| Formula | Symmetry | Method | Result |
|---|---|---|---|
| Ba4Se | Pm-3m, No. 221 | r²SCAN+rVV10 | Se-site Vzz 0.00 ×10²¹ V/m² |
| C9H19NO7 | P1, No. 1 | r²SCAN+rVV10 | N-site Vzz -0.27 ×10²¹ V/m²; N quadrupolar asymmetry parameter ηQ 0.71; magnitude of the N quadrupole coupling constant 0.135 MHz; highest pure quadrupole resonance frequency of nitrogen 0.126 MHz |
| ScPd5Sn | P4/mmm | DFT (r2SCAN) | Sc-site Vzz -0.53 ×10²¹ V/m²; Sc quadrupolar asymmetry parameter ηQ 0.00; magnitude of the Sc quadrupole coupling constant 2.84 MHz; highest pure quadrupole resonance frequency of scandium 0.609 MHz; Sn-site Vzz -5.25 ×10²¹ V/m²; Sn quadrupolar asymmetry parameter ηQ 0.00 |
| MgLa2Sb2 | P4/mbm, No. 127 | r²SCAN+rVV10 | La-site Vzz -8.47 ×10²¹ V/m²; La quadrupolar asymmetry parameter ηQ 0.17; magnitude of the La quadrupole coupling constant 42.2 MHz; highest pure quadrupole resonance frequency of lanthanum 9.02 MHz; Mg-site Vzz -0.53 ×10²¹ V/m²; Mg quadrupolar asymmetry parameter ηQ 0.00 |
| Rb3B6O10Br | R3m, No. 160 | DFT (r2SCAN) | Rb-site Vzz 4.06 ×10²¹ V/m²; Rb quadrupolar asymmetry parameter ηQ 0.37; magnitude of the Rb quadrupole coupling constant 13.1 MHz; highest pure quadrupole resonance frequency of rubidium 6.69 MHz; Br-site Vzz -1.03 ×10²¹ V/m²; Br quadrupolar asymmetry parameter ηQ 0.00 |
| K2Ni(SeO4)2·6H2O | P21/c | r²SCAN+U | K-site Vzz 0.73 ×10²¹ V/m²; K quadrupolar asymmetry parameter ηQ 0.81; magnitude of the K quadrupole coupling constant 1.07 MHz; highest pure quadrupole resonance frequency of potassium 0.591 MHz; Ni-site Vzz -3.53 ×10²¹ V/m²; Ni quadrupolar asymmetry parameter ηQ 0.04 |
| RuV2Nb | P4/mmm, No. 123 | DFT (r2SCAN) | Nb-site Vzz -3.84 ×10²¹ V/m²; Nb quadrupolar asymmetry parameter ηQ 0.00; magnitude of the Nb quadrupole coupling constant 29.7 MHz; highest pure quadrupole resonance frequency of niobium 4.95 MHz; V-site Vzz -0.46 ×10²¹ V/m²; V quadrupolar asymmetry parameter ηQ 0.50 |
| InPd2Sr | R-3m, No. 166 | DFT (r2SCAN) | Sr-site Vzz -7.35 ×10²¹ V/m²; Sr quadrupolar asymmetry parameter ηQ 0.00; magnitude of the Sr quadrupole coupling constant 54.2 MHz; highest pure quadrupole resonance frequency of strontium 9.04 MHz; Pd-site Vzz 8.25 ×10²¹ V/m²; Pd quadrupolar asymmetry parameter ηQ 0.00 |
| Eu2CsI5 | P21/c, No. 14 | r²SCAN+rVV10 | Cs-site Vzz 3.03 ×10²¹ V/m²; Cs quadrupolar asymmetry parameter ηQ 0.53; magnitude of the Cs quadrupole coupling constant 0.252 MHz; highest pure quadrupole resonance frequency of cesium 0.052 MHz |
| Ni6MoMg | P4/mmm, No. 123 | DFT (r2SCAN) | Mg-site Vzz 0.15 ×10²¹ V/m²; Mg quadrupolar asymmetry parameter ηQ 0.00; magnitude of the Mg quadrupole coupling constant 0.715 MHz; highest pure quadrupole resonance frequency of magnesium 0.215 MHz; Mo-site Vzz 2.04 ×10²¹ V/m²; Mo quadrupolar asymmetry parameter ηQ 0.00 |
| Cr6CN3 | R3, No. 146 | DFT (r2SCAN) | C-site Vzz -0.23 ×10²¹ V/m²; C quadrupolar asymmetry parameter ηQ 0.83 |
| ordered ScHf0.75Zr0.25 | C2/m, No. 12 | DFT (r2SCAN) | Zr-site Vzz 5.64 ×10²¹ V/m²; Zr quadrupolar asymmetry parameter ηQ 0.36; magnitude of the Zr quadrupole coupling constant 24.0 MHz; highest pure quadrupole resonance frequency of zirconium 7.03 MHz |